Calculated properties

Crystal & System & Functional & Remark & Onset of the O K-edge absorption (where the cross-section reaches 0.25 Mb) [eV] & Centroid of the O K-edge absorption (over 528 to 548 eV) [eV] & Peak energy of the O K-edge absorption (1st of 2 peaks) [eV] & Peak energy of the O K-edge absorption (2nd of 2 peaks) [eV] \\
\hline
a-InGaZnO$_4$ & O atom (neighbours In at 2.07 Å (which has 6 O), In at 2.12 Å (6 O), In at 2.21 Å (6 O)), defect-free, quenched sample 6, 1 eV broadening, energy scale calibrated to ZnO's measured peak & r2SCAN with a full core hole & such values missed their lab check; a learned potential made the glass & 531.27 & 537.88 & 533.1 & 537.2 \\